| compound | space group | theory | energy relative to the composition-weighted average of Zn2Si2Bi3Sb and Zn2Si2Bi3P in their C2 forms [meV/atom] |
|---|---|---|---|
| ordered Zn2Si2Bi3Sb0.5P0.5 | P1, triclinic | DFT-PBEsol | 7.225 |